Computed values

We ran r2SCAN+SOC on Au₂SbTe (P6̄m2) and found that its density of states within about 0.2 eV of the Fermi level is 0.446 states/eV per atom.
When LaPtSb (P3m1) is calculated with DFT-r2SCAN, the density of states within about 0.2 eV of the Fermi level is 0.363 states/eV per atom, the mean Fermi velocity is 3.679 10⁵ m/s, the Drude plasma energy (mean over directions) is 2.555 eV, the Drude plasma energy (in the basal plane) is 2.712 eV, the Drude plasma energy (along c) is 2.206 eV and the resistivity times mean free path, ρλ (mean over directions) is 34.63 10⁻¹⁶ Ω m².
When SrPb₂Bi (P4/mmm) (+1.6% biaxial strain in the (110) plane, other dimensions held) is calculated with DFT-r2SCAN (remark: without LO-TO splitting), the highest zone-center phonon is 119 cm-1.
When Ti4O (Pm-3m) is calculated with DFT (LDA), the formation energy is -1.30 eV/atom.
We ran DFT-PBEsol on BaSrAuP (F-43m) and found that its hole mass (harmonic mean over directions) is 0.233 m_e, its shear modulus (Hill average) is 26.00 GPa, its Young's modulus (Hill average) is 65.87 GPa, its elastic constant C11 is 94.63 GPa and its elastic constant C12 is 23.30 GPa.
When Cs3Bi3SeS5 (Cm) is calculated with PET-OMAD-S (machine-learned potential), the transverse speed of sound in a polycrystal is 1.814 km/s and the elastic Debye temperature is 193.2 K.
We ran PET-OMat-S+D3(BJ) (machine-learned potential) on NOF (P2₁2₁2₁) and found that its lowest optical phonon at the zone centre (negative if imaginary) is 43.19 cm⁻¹.
We ran MACE-MPA-0 (machine-learned potential) on BeZnSe₂ (Pna2₁) (at 1.5 GPa) and found that its volume is 20.1 Å³/atom.
We ran RS-DDH on O1-NiO₂ (+1.5% shear strain between [11-20] and [0001]) and found that its calculated smallest direct gap is 2.533 eV.
We ran DFT-HSE06 on CsNbCl₆ (R3̄) (at 4 GPa) and found that its volume is 25.3 Å³/atom.
We ran DFT-HSE06 on ZrNi₂Si₂ (I4/mmm) and found that its density of states within about 0.2 eV of the Fermi level is 0.371 states/eV per atom.
When Sr₂HfO₄ (Pbam) (+1.5% biaxial strain in the (001) plane) is calculated with PET-OMat-S (machine-learned potential), the volume is 15.5 Å³/atom.
When YAgSe2 (C2) is calculated with DFT-r2SCAN, the volume is 25.0 Å³/atom.
When Pt₂B (P6₃/mmc) is calculated with OFR2, the volume is 12.7 Å³/atom.
When CrB-type YGe (Cmcm) (-3.6% uniaxial strain along [100], other dimensions held) is calculated with DFT-PBEsol, the density of states within about 0.2 eV of the Fermi level is 0.530 states/eV per atom, the mean Fermi velocity is 4.354 10⁵ m/s and the uniaxial stress, positive in tension is -6.325 GPa.
When Mg₃Sc₂Ru (P4/mmm) is calculated with DFT-PBEsol, the resistivity times mean free path, ρλ (in the basal plane) is 15.06 10⁻¹⁶ Ω m², the resistivity times mean free path, ρλ (along c) is 12.46 10⁻¹⁶ Ω m², the Poisson's ratio (Hill average) is 0.260, the longitudinal speed of sound in a polycrystal is 5.376 km/s, the transverse speed of sound in a polycrystal is 3.063 km/s and the elastic Debye temperature is 369.9 K.